First-principles data

YCdNS (space group R-3m, no. 166) by HSE06+D3(BJ) -> ΔEf -0.9 eV atom⁻¹
ZnMnP (space group P4/nmm) by GGA-PBEsol (remark: doubtful: it relaxed to a cell whose proportions differ from the given one's by over 8%) -> incompressibility 159 GPa
HfGaZn (space group Imma, no. 74) by optB86b-vdW -> ΔEf -0.4 eV atom⁻¹
manganese distannide (space group I4/mcm, no. 140) by r2SCAN+SOC -> average DOS within approximately ±0.4 eV of the Fermi level 0.606 states/eV per atom, maximum site-projected spin moment 3.709 μ_B, largest orbital moment magnitude on any atom 0.019 μ_B [observed: ordered moment = 2.33 μB (for Mn)]
YSH (space group P-6m2), +0.8% biaxial strain in the (11-20) plane by GGA-PBEsol -> computed lowest direct band-gap energy E_dir 1.958 eV
BaSr4Mg (space group P4/mmm, no. 123) by GGA-PBEsol -> average DOS within approximately ±0.4 eV of the Fermi level 1.358 states/eV per atom, maximum zone-centre vibrational frequency of the computational cell 167.4 1/cm
NbAuAl (space group P63/mmc, no. 194) by LDA -> ΔEf -0.3 eV atom⁻¹
SnGe4SSe4 (space group R3m, no. 160) by LDA (remark: doubtful: it relaxed to a cell whose proportions differ from the given one's by over 8%) -> ΔEf -0.3 eV atom⁻¹
Y2NiAuC (space group P4/mmm, no. 123), same cell size and shape as Y2NiCuC by GGA-PBEsol -> net spin moment 0.0 μ_B/atom
MnCrB2 (space group Amm2), on the lattice of WCrB2 by WC -> net spin moment 0.6 μ_B/atom
AgSbSn (space group Amm2, no. 38) by GGA-PBEsol -> mean atomic volume 24 Å³ per atom
Ca2IrRhN2 (space group Pmmm, no. 47) by HSE06 -> minimum optical phonon frequency ω_min at the Γ point (imaginary modes negative) 76.31 1/cm